Simulation summary

W2OF8 (C2/m), +3.6% biaxial strain in the (001) plane, other dimensions held by rVV10 → near-Fermi-level density of states (DOS, window half-width ≈ 0.4 eV) 0.491 states/eV per atom, energy difference ΔE with respect to the unstrained lattice 2.898 meV atom⁻¹, average in-plane stress (σxx + σyy)/2 (tensile > 0) 0.711 GPa
orthorhombic Bi2In2Cd3Mg (Fmmm) by r²SCAN → near-Fermi-level density of states (DOS, window half-width ≈ 0.4 eV) 0.389 states/eV per atom, highest Gamma-point phonon wavenumber of the calculated cell 171.8 cm-1
LaYBi (Fmmm) by PBEsol → near-Fermi-level density of states (DOS, window half-width ≈ 0.4 eV) 0.971 states/eV per atom
orthorhombic TiZr3N2 (Amm2) by r²SCAN → near-Fermi-level density of states (DOS, window half-width ≈ 0.4 eV) 0.485 states/eV per atom, highest Gamma-point phonon wavenumber of the calculated cell 551.5 cm-1, enthalpy of mixing ΔH_mix from the Pnnm end members Zr2N and Ti2N 36.92 meV atom⁻¹
Ca3MgCu2 (P4/mmm) by r2SCAN+SOC → near-Fermi-level density of states (DOS, window half-width ≈ 0.4 eV) 0.698 states/eV per atom
orthorhombic Ag2GeSSe2 (Cmc21) by LDA → near-Fermi-level density of states (DOS, window half-width ≈ 0.4 eV) 0.122 states/eV per atom
orthorhombic PdPt2NiV2 (Pmm2) by vdW-DF-cx → near-Fermi-level density of states (DOS, window half-width ≈ 0.4 eV) 0.791 states/eV per atom
tetragonal PtAg (P4/mmm), m/n superlattice, m = 3, n = 3 by HSE06 → near-Fermi-level density of states (DOS, window half-width ≈ 0.4 eV) 0.618 states/eV per atom
tetragonal CuS (P42/mmc) by r2SCAN+D4 → near-Fermi-level density of states (DOS, window half-width ≈ 0.4 eV) 0.396 states/eV per atom
monoclinic Sn4SeS5 (Pm) by rVV10 → near-Fermi-level density of states (DOS, window half-width ≈ 0.4 eV) 0.434 states/eV per atom, highest Gamma-point phonon wavenumber of the calculated cell 258.3 cm-1, enthalpy of mixing ΔH_mix from the R-3m end members Sn2Se3 and Sn2S3 -1.267 meV atom⁻¹
monoclinic Ga2InY3La3Ge3 (C2), (001) plane strained biaxially by +3%, remaining dimensions unchanged by HSE06 → near-Fermi-level density of states (DOS, window half-width ≈ 0.4 eV) 0.589 states/eV per atom, energy difference ΔE with respect to the unstrained lattice 22.66 meV atom⁻¹, average in-plane stress (σxx + σyy)/2 (tensile > 0) 4.250 GPa
Hg3PtSn8 (Pm-3m) by MS1 (remark: doubtful) → near-Fermi-level density of states (DOS, window half-width ≈ 0.4 eV) 0.532 states/eV per atom